[PET-OMat-S (machine-learned potential)] Al1 Ga3 O6 (Cm), biaxially strained by +3% in the (001) plane: E_strained − E_unstrained = 19.96 meV atom⁻¹, average in-plane stress (tensile positive) = 9.731 GPa
[PBEsol] Hf2 O8 Ti1 V1 (Cmm2): magnetic moment = 0.1 μB/atom
[PBE] Ag1 Au1 In6 (R-3m): lattice parameter a = 4.680 Å, c-axis length = 33.05 Å, calculated density = 7.896 g/cm³, average nearest-neighbor distance = 2.969 Å
[PET-OMat-S (machine-learned potential)] Co1 H1 Se2 (Cmcm): cell volume per atom = 17 Å³ per atom
[r²SCAN+D3(BJ)] Se1 Te1 W1 (P-3m1), biaxially strained by +1% in the (0001) plane: lowest zone-centre optic mode frequency (negative when imaginary) = 22.04 cm-1
[AM05] BaSrHf2O6 (P4/mmm) (remark: doubtful: it includes the strain energy of another functional's geometry): enthalpy of formation = -3.4 eV/atom
[PET-MAD-S 1.6+D3(BJ) (machine-learned potential)] Cd4 Hg1 S5 (Imm2): Hill shear modulus = 12.93 GPa, E_Hill = 36.24 GPa
[PBE] Co1 Fe1 Ni4 Pt2 (Pmmm), biaxially strained by +0.8% in the (001) plane: near-Fermi-level density of states (DOS, window half-width ≈ 0.2 eV) = 1.184 states/eV per atom, electron spin polarization in an energy window around E_F = -66.00 %, largest on-site spin moment = 2.912 Bohr magnetons
[TPSS] silicon, ultrathin sheet (remark: without LO-TO splitting): maximum zone-center phonon frequency (no LO-TO splitting) = 591 cm-1
[PBEsol] Ge4 Si1 Sn1 (Imm2), (001) in-plane biaxial strain of +2%, no out-of-plane cell relaxation: average nearest-neighbor distance = 2.515 Å, shortest Si–neighbor distance in the first coordination shell = 2.478 Å, maximum distance from Si to its first-shell neighbors = 2.596 Å
[revPBE+D3(BJ)] Hg4 S1 Se1 Te2 (Pm): cell volume per atom = 31 Å³ per atom
[PBE] Cd1 S2 Zn1 (P3m1), uniaxial strain ε = +1.5% along [1-100]: lattice parameter a = 4.047 Å, c-axis length = 6.610 Å, calculated density = 4.330 g/cm³, average nearest-neighbor distance = 2.413 Å, shortest S–neighbor distance in the first coordination shell = 2.352 Å, maximum distance from S to its first-shell neighbors = 2.560 Å